When a sheet of ZrSnS4 is calculated with DFT (r2SCAN), the electron affinity is 6.25 eV.
When monoclinic In$_2$AlAs$_3$ (No. 9) (biaxially strained by +1% in the (010) plane) is calculated with DFT (PBEsol), the longest distance from As to its first shell of neighbours is 2.663 Å and the strain normal to the (010) plane is -0.660 %.
We ran DFT (PBE) on VNb2TaO8 (P2/m) (remark: doubtful) and found that its lattice constant b is 2.961 Å, its shortest distance from V to its first shell of neighbours is 1.978 Å and its longest distance from V to its first shell of neighbours is 2.008 Å.
When orthorhombic Ga$_2$Al$_2$N$_3$P (No. 25) is calculated with DFT (LDA), the lattice constant a is 3.307 Å, the lattice constant b is 3.309 Å, the lattice constant c is 9.192 Å, the density is 4.399 g/cm³ and the mean distance to the nearest neighbour is 1.971 Å.